First-principles data

We ran DFT-PBEsol on CdAgCuAuSc4 (R3m, #160) (m/n superlattice, m = 1, n = 1) and found that its volume is 19 Å³ per atom.